According to PBEsol, Cd3MgS2Se2 (R3m, no. 160) (under an applied pressure of 3 GPa) (remark: doubtful) has a relative permittivity εr (electronic contribution, averaged over directions) of 6.350 and a long-wavelength refractive index n∞ averaged over polarisation directions of 2.520. According to PBEsol, BaPdO3 (C2/m) has a relative permittivity εr (electronic contribution, averaged over directions) of 5.812 and a long-wavelength refractive index n∞ averaged over polarisation directions of 2.411. At the PBEsol level, InCdTlI3Br3 (P1, no. 1) shows a relative permittivity εr (electronic contribution, averaged over directions) of 4.963 and a long-wavelength refractive index n∞ averaged over polarisation directions of 2.228. At the PBEsol level, Au2HPS4 (P1, no. 1) (cell parameters taken from Ag2HPS4) (remark: doubtful) shows a relative permittivity εr (electronic contribution, averaged over directions) of 8.971 and a long-wavelength refractive index n∞ averaged over polarisation directions of 2.995. According to r2SCAN+D4, ordered SrS0.2Se0.8 (I4/mmm, no. 139) (under an applied pressure of 2 GPa) has a relative permittivity εr (electronic contribution, averaged over directions) of 4.688, a long-wavelength refractive index n∞ averaged over polarisation directions of 2.165 and an optical anisotropy Δn (ne − no) of -0.002. According to r2SCAN, AlSiP (Cm, no. 8) has a relative permittivity εr (electronic contribution, averaged over directions) of 9.039 and a long-wavelength refractive index n∞ averaged over polarisation directions of 3.006. According to PBEsol, Pb4HgSTe4 (R3m) (remark: doubtful) has a relative permittivity εr (electronic contribution, averaged over directions) of 10.32 and a long-wavelength refractive index n∞ averaged over polarisation directions of 3.212. According to PBEsol, ZnBeSe2 (Pmc2_1, no. 26) has a relative permittivity εr (electronic contribution, averaged over directions) of 6.668 and a long-wavelength refractive index n∞ averaged over polarisation directions of 2.582. At the PBEsol level, AgLi2PSe3S (Cm, no. 8) shows a relative permittivity εr (electronic contribution, averaged over directions) of 6.885 and a long-wavelength refractive index n∞ averaged over polarisation directions of 2.624. At the AK13 level, Ca2MgO3 (P-3m1) shows a relative permittivity εr (electronic contribution, averaged over directions) of 3.278, a long-wavelength refractive index n∞ averaged over polarisation directions of 1.810 and an optical anisotropy Δn (ne − no) of -0.001. At the PBEsol level, Cu3As (Pm-3m, no. 221) (remark: doubtful) shows a relative permittivity εr (electronic contribution, averaged over directions) of 8.628 and a long-wavelength refractive index n∞ averaged over polarisation directions of 2.937. At the r2SCAN+D3(BJ)-ATM level, AgAuCs4As2 (C2/m, no. 12) (remark: doubtful) shows a relative permittivity εr (electronic contribution, averaged over directions) of 6.391 and a long-wavelength refractive index n∞ averaged over polarisation directions of 2.528. At the EV93 level, CdMg2S2Se (Cmc21) shows a relative permittivity εr (electronic contribution, averaged over directions) of 4.357 and a long-wavelength refractive index n∞ averaged over polarisation directions of 2.087. Experiment gives unstrained TiO2 (anatase, I41/amd) an electronic permittivity of 6.25 (at 600 nm) and a refractive index of 2.6 (at 589 nm, single listed index). According to PBEsol, anatase TiO2 (I41/amd) (+1.5% shear strain between [001] and [100]) has a relative permittivity εr (electronic contribution, averaged over directions) of 6.662 and a long-wavelength refractive index n∞ averaged over polarisation directions of 2.581. At the r2SCAN level, Cs2RbIrH6 (Fm-3m) shows a relative permittivity εr (electronic contribution, averaged over directions) of 3.369, a long-wavelength refractive index n∞ averaged over polarisation directions of 1.835 and an optical anisotropy Δn (ne − no) of 0.000. According to PBEsol, ZnCdMg2Te4 (P3m1, no. 156) (remark: doubtful) has a relative permittivity εr (electronic contribution, averaged over directions) of 7.100, a mean κ_lat (T = 300 K) of 4.104 W/m-K, a lattice thermal conductivity perpendicular to the c axis at 300 K of 4.508 W/m-K, a lattice contribution to the c-axis thermal conductivity at 300 K of 3.294 W/m-K, a Tr(κL)/3 at 300 K with zero isotopic mass variance of 4.197 W/m-K and a long-wavelength refractive index n∞ averaged over polarisation directions of 2.664. At the r2SCAN+D3(BJ) level, SiGeSe4O12 (P-1, no. 2) shows a relative permittivity εr (electronic contribution, averaged over directions) of 3.340 and a long-wavelength refractive index n∞ averaged over polarisation directions of 1.828. At the PBEsol level, AlGaInBAs3N (P1, no. 1) (remark: doubtful) shows a relative permittivity εr (electronic contribution, averaged over directions) of 14.59 and a long-wavelength refractive index n∞ averaged over polarisation directions of 3.820. According to EV93, CuCs5SbAs (R3m, no. 160) has a relative permittivity εr (electronic contribution, averaged over directions) of 6.757 and a long-wavelength refractive index n∞ averaged over polarisation directions of 2.599. According to r2SCAN, SnPt4Si3S4 (P1, no. 1) has a relative permittivity εr (electronic contribution, averaged over directions) of 14.45 and a long-wavelength refractive index n∞ averaged over polarisation directions of 3.802. According to PBEsol, SnGe3C4 (Amm2) has a relative permittivity εr (electronic contribution, averaged over directions) of 8.350 and a long-wavelength refractive index n∞ averaged over polarisation directions of 2.890. At the PBEsol level, Na7LiTe4 (P-43m) shows a relative permittivity εr (electronic contribution, averaged over directions) of 4.444, a long-wavelength refractive index n∞ averaged over polarisation directions of 2.108 and an optical anisotropy Δn (ne − no) of 0.000. According to PBEsol, SbInO3 (Pna2_1, no. 33) has a relative permittivity εr (electronic contribution, averaged over directions) of 5.938 and a long-wavelength refractive index n∞ averaged over polarisation directions of 2.437. At the r2SCAN level, Sr2TaNbF14 (Pm) shows a relative permittivity εr (electronic contribution, averaged over directions) of 2.434 and a long-wavelength refractive index n∞ averaged over polarisation directions of 1.560.